Simulation summary

| Crystal | Space group | Case | Method | Work function [eV] |
|---|---|---|---|---|
| TaMo2(100) slab | Fmmm, No. 69 | 7.9 Å thick layer | r2SCAN+SOC | 3.92 |